An O atom (bonded to 2 In and 1 Ga at 1.82 to 2.13 Å) in a-In–Ga–Zn–O with cation ratio In:Ga:Zn = 4:2:3 (defect-free, quenched sample 6) was studied in LAK on r²SCAN geometries (remark: such values missed their lab check; a learned potential made the glass), where its quadrupole coupling C_Q of ¹⁷O equals 4.32 MHz. An O atom (bonded to 1 In, 1 Ga and 1 Zn; to 2 In, 1 Ga and 1 Zn without the defect; 2.63 Å from the defect) at an O vacancy (charge +2; the missing O was bonded to 1 In, 1 Ga and 2 Zn; nearest metals In at 2.4 Å, Zn at 2.4 Å, Ga at 2.6 Å, Zn at 3.0 Å and Zn at 3.2 Å) in InGaZnO4 (amorphous, quench rate = 270 K/ps) was studied in LAK on r²SCAN geometries (remark: such values missed their lab check; a learned potential made the glass), where its quadrupole coupling C_Q of ¹⁷O equals 4.40 MHz. Within LAK on r²SCAN geometries, an O atom (bonded to 2 In, 1 Ga and 1 Zn; 3.55 Å from the defect) at interstitial H (charge -1; as a hydroxyl; nearest metals Zn at 2.3 Å, Zn at 2.5 Å, In at 2.8 Å, In at 2.8 Å and Zn at 2.9 Å) in a-In–Ga–Zn–O with cation ratio In:Ga:Zn = 3:1:2 (remark: such values missed their lab check; a learned potential made the glass; it may ionize in a larger cell; metals trap two of the electrons, and in HSE06 such forms are almost never as stable as charge +1) is found to have a quadrupole coupling C_Q of ¹⁷O of 2.25 MHz. An O atom (bonded to 3 In and 1 Ga at 1.83 to 2.55 Å) in amorphous In-Ga oxide (In:Ga = 3:1) (defect-free, quenched sample 1) was studied in r²SCAN with semicore states (remark: such values missed their lab check; a learned potential made the glass), where its quadrupole coupling C_Q of ¹⁷O equals 2.09 MHz. Within HSE06 on r²SCAN geometries, an O atom (bonded to 2 In and 1 Ga; 2.92 Å from the defect) at an O vacancy (charge 0; the missing O was bonded to 2 In and 2 Ga; nearest metals In at 2.0 Å, In at 2.0 Å, Ga at 2.1 Å, Ga at 2.5 Å and Ga at 3.1 Å) in amorphous In-Ga oxide (In:Ga = 1:5) (remark: such values missed their lab check; a learned potential made the glass) is found to have a quadrupole coupling C_Q of ¹⁷O of 5.39 MHz. An O atom (bonded to 4 In at 2.15 to 2.32 Å) in a-In–Ga–Zn–O with cation ratio In:Ga:Zn = 10:1:1 (defect-free, quenched sample 2) was studied in r²SCAN (remark: such values missed their lab check; a learned potential made the glass), where its quadrupole coupling C_Q of ¹⁷O equals 1.74 MHz and its field-gradient asymmetry η equals 0.50. An O atom (bonded to 1 In and 3 Zn; 3.85 Å from the defect) at interstitial H (charge -1; as a hydroxyl; nearest metals Zn at 2.4 Å, Zn at 2.5 Å, Zn at 2.6 Å, Zn at 2.6 Å and Zn at 2.7 Å) in amorphous ternary oxide containing indium and zinc in a mole ratio of 1 to 3 was studied in LAK on r²SCAN geometries (remark: such values missed their lab check; a learned potential made the glass; it may ionize in a larger cell; metals trap two of the electrons, and in HSE06 such forms are almost never as stable as charge +1), where its quadrupole coupling C_Q of ¹⁷O equals -2.01 MHz. Within r²SCAN, an O atom (bonded to 2 Ga and 2 Zn; to 1 Ga and 3 Zn without the defect; 3.84 Å from the defect) at interstitial H (charge +1; as a hydroxyl; nearest metals Zn at 2.3 Å, Ga at 2.5 Å, In at 2.7 Å, Zn at 2.8 Å and Ga at 3.0 Å) in a-In–Ga–Zn–O with cation ratio In:Ga:Zn = 1:2:1 (remark: such values missed their lab check; a learned potential made the glass; includes a lasting rearrangement of the glass; the sign means little, as η is near 1) is found to have a quadrupole coupling C_Q of ¹⁷O of 2.31 MHz and a field-gradient asymmetry η of 0.96. Within HSE06 on r²SCAN geometries, an O atom (bonded to 2 Ga and 1 Zn; 3.35 Å from the defect) at an O vacancy (charge +2; the missing O was bonded to 1 Ga and 2 Zn; nearest metals Zn at 2.4 Å, Zn at 2.6 Å, Ga at 2.8 Å, Ga at 3.4 Å and Ga at 3.4 Å) in a-In–Ga–Zn–O with cation ratio In:Ga:Zn = 1:3:2 (remark: such values missed their lab check; a learned potential made the glass) is found to have a quadrupole coupling C_Q of ¹⁷O of 4.98 MHz. An O atom (bonded to 1 In and 3 Zn; 3.74 Å from the defect) at interstitial H (charge -1; as H on metal; nearest metals Zn at 1.7 Å, Zn at 1.8 Å, Zn at 2.2 Å, Zn at 2.7 Å and Zn at 2.9 Å) in amorphous In-Ga-Zn oxide (In:Ga:Zn = 1:1:4) was studied in HSE06 on r²SCAN geometries (remark: such values missed their lab check; a learned potential made the glass; usually not the lowest form at this charge; the sign means little, as η is near 1), where its quadrupole coupling C_Q of ¹⁷O equals 1.93 MHz. An O atom (bonded to 2 In, 1 Ga and 1 Zn at 1.88 to 2.33 Å) in a-In–Ga–Zn–O with cation ratio In:Ga:Zn = 5:1:6 (defect-free, quenched sample 3) was studied in HSE06 on r²SCAN geometries (remark: such values missed their lab check; a learned potential made the glass), where its quadrupole coupling C_Q of ¹⁷O equals -3.28 MHz. Within r²SCAN with semicore states, an O atom (bonded to 2 In and 1 Zn at 2.04 to 2.09 Å) in amorphous ternary oxide containing indium and zinc in a mole ratio of 1 to 2 (defect-free, quenched sample 1) (remark: such values missed their lab check; a learned potential made the glass) is found to have a quadrupole coupling C_Q of ¹⁷O of 4.60 MHz.